ZnSnAs2 (#115), Bi replacing Zn (Bi_{Zn}), 1/8 substitution by PET-OMAD-S (machine-learned potential) => energy of substitution 1.77 eV
ordered Ga0.5Al0.5N (#166) by PBE+D3(BJ) (remark: doubtful: it includes the strain energy of another functional's geometry) => formation enthalpy -0.71 eV atom⁻¹